Computed values

DFT-LDA run on TiBr2 (Fm-3m) finished: largest spin moment on one atom = 1.414 μB
WC run on cubic titanium difluoride (TiF2) (Fm-3m) finished: largest spin moment on one atom = 1.569 μB
DFT-LDA run on half-Heusler VFeSb, on the lattice of NbFeSb finished: largest spin moment on one atom = 0.000 μB
HSE run on VAlNAs (P3m1) finished: largest spin moment on one atom = 1.690 μB
GGA-PBEsol run on Ti2Mg (P63/mmc), on the lattice of Ti2Ga (remark: doubtful) finished: largest spin moment on one atom = 0.111 μB
WC run on cubic titanium dichloride (TiCl2) (Fm-3m) finished: largest spin moment on one atom = 1.866 μB
r2SCAN+rVV10 run on cubic TiNiGe (F-43m), on the lattice of TiPtGe finished: largest spin moment on one atom = 0.000 μB
DFT-LDA run on cubic LuNiSb (F-43m), on the lattice of TiNiSb finished: largest spin moment on one atom = 0.000 μB
r2SCAN+rVV10 run on CsVBr3 (P63/mmc) finished: largest spin moment on one atom = 2.633 μB [experiment: ordered moment 1.87 μB (CsNiCl3 type, for V, neutron diffraction)]
AM05 run on half-Heusler ZrCoSb (F-43m), on the lattice of ZrCoBi finished: largest spin moment on one atom = 0.000 μB
GGA-PBEsol run on hexagonal cobalt(II) telluride (CoTe) (P6_3/mmc), on the lattice of RhTe (remark: doubtful) finished: largest spin moment on one atom = 0.000 μB, Drude plasma energy (mean over directions) = 4.218 eV, Drude plasma energy (in the basal plane) = 4.009 eV, Drude plasma energy (along c) = 4.608 eV, resistivity times mean free path, ρλ (in the basal plane) = 11.45 10⁻¹⁶ Ω m², resistivity times mean free path, ρλ (along c) = 9.035 10⁻¹⁶ Ω m²
WC run on cubic ScNiBi (F-43m), on the lattice of YNiBi finished: largest spin moment on one atom = 0.000 μB